First-principles data

[rev-vdW-DF2//r2SCAN+rVV10] (benzene)(1,3-cyclohexadiene)ruthenium adsorbed on amorphous SiO2 with 4.1 F per nm², coverage 0.69 per nm², intact (remark: not checked against measurements; one small patch, and a learned potential made the glass; the surface is metastable, as it has a lower form): adsorption energy (negative if bound) = -0.58 eV